DFT results

Sc4Si3GeO14 (R-3m) / hybrid DFT (HSE06) / median optical transition energy: 11.29 eV